Computed values

Q: What does HSE06 on r²SCAN geometries give for an O atom (bonded to 3 In and 1 Zn; 3.05 Å from the defect) at interstitial H (charge +1; as a hydroxyl; nearest metals In at 2.6 Å, In at 2.7 Å, Zn at 2.8 Å, Zn at 3.0 Å and In at 3.1 Å) in amorphous InGaZnO4 of low density (5.53 g/cm³) (remark: such values missed their lab check; a learned potential made the glass)?
A: The C_Q(¹⁷O) is -2.22 MHz.